Calculated properties

formula  symmetry  case  functional  remark  result  observed
Y₂Co₂In  #71  -  r2SCAN+rVV10  -  density of states within about 0.2 eV of the Fermi level 0.743 states/eV per atom; spin polarisation near the Fermi level -43.44 %; largest spin moment on one atom 1.589 μB  -
Tl₂In₃P₃S₃  #6  -  DFT (PBEsol)  -  volume 26.9 Å³/atom  -
Mo₂CuB₂  #71  -  r2SCAN+SOC  -  volume 10.5 Å³/atom  -
CdZn2HgSTe3  Amm2  -  DFT (PBEsol)  -  formation energy -0.37 eV/atom  -
chalcopyrite LiGaSe₂  -  -  PET-OMat-S+D3(BJ) (machine-learned potential)  -  elastic constant C44 28.32 GPa; Poisson's ratio (Hill average) 0.300; longitudinal speed of sound in a polycrystal 3.942 km/s; transverse speed of sound in a polycrystal 2.107 km/s; elastic Debye temperature 247.2 K  -
Sc₂ZnSb  #38  -  DFT (r2SCAN)  -  volume 21.5 Å³/atom  -
LiCd₂InTe₂Se₂  #42  -  optB88-vdW  -  hole mass (harmonic mean over directions) 0.262 m_e; shear modulus (Hill average) 12.67 GPa; Young's modulus (Hill average) 33.83 GPa; highest zone-centre vibration of the computed cell 315.6 cm⁻¹; Poisson's ratio (Hill average) 0.335; longitudinal speed of sound in a polycrystal 3.197 km/s  -
Nb₆MoPt  #200  -  SG4  -  volume 17.1 Å³/atom  -
FrFeF₆  #148  same cell size and shape as FrOsF₆  HISS  -  lowest optical phonon at the zone centre (negative if imaginary) 30.85 cm⁻¹  -
ordered Mg₀.₅Zn₀.₅Se₀.₅S₀.₅  #1  -  DFT (r2SCAN)  -  static dielectric constant 9.0  -
RbScGeBr2Cl4  C2  -  DFT (r2SCAN)  -  volume 32.9 Å³/atom  -
BaAuSn₂Ge  #107  -  HISS  -  density of states within about 0.4 eV of the Fermi level 0.203 states/eV per atom; highest zone-centre vibration of the computed cell 202.4 cm⁻¹  -
ordered AlP₀.₅As₀.₅  #115  -  DFT (PBEsol)  without LO-TO splitting  highest zone-center phonon frequency 414 cm-1  -
HfRuN  #129  -  DFT (PBEsol)  without LO-TO splitting  highest zone-center phonon frequency 635 cm-1  -
chalcopyrite AgGaS₂  -  -  hybrid DFT (HSE06)  -  lattice constant a 5.770 Å; lattice constant c 10.46 Å; density 4.609 g/cm³; mean distance to the nearest neighbour 2.361 Å; shortest distance from S to its first shell of neighbours 2.291 Å; longest distance from S to its first shell of neighbours 2.570 Å  a = 5.755 Å, density 4.58 g/cm³
Cd₅ZnSe₄Te₂  #156  -  Stillinger-Weber (force field)  -  elastic constant C44 21.80 GPa; Poisson's ratio (Hill average) 0.290; longitudinal speed of sound in a polycrystal 3.775 km/s; transverse speed of sound in a polycrystal 2.052 km/s; elastic Debye temperature 222.7 K  -
LiK2AgO2  I4/mmm  -  r2SCAN+D3(BJ)  -  formation energy -1.22 eV/atom  -
CuHfN₂  #156  -  DFT (PBEsol)  -  formation energy -0.68 eV/atom  -
CoRh₃Sn₈  #89  -  DFT (r2SCAN)  -  density of states within about 0.4 eV of the Fermi level 0.407 states/eV per atom  -
Ta₂MoSi₆  #21  -  PET-OMAD-S (machine-learned potential)  -  volume 14.0 Å³/atom  -
CdAl4P4Te  R3m  +1% uniaxial strain along [11-20]  DFT (PBEsol)  doubtful: the gap is so narrow that the bands may be crossed or inverted  calculated band gap 0.09 eV  -
ordered Hg₀.₆Zn₀.₄Se  #44  -  r2SCAN+D4  -  formation energy -0.47 eV/atom  -
LiCuHgPbTe₄  #82  -  DFT (r2SCAN)  -  volume 32.5 Å³/atom  -
ScPdAg  #107  -  rev-vdW-DF2  -  volume 17.7 Å³/atom  -